Q: What does SCAN give for AsGaAl2N4 in Pm?
A: The calculated direct band gap is 1.351 eV.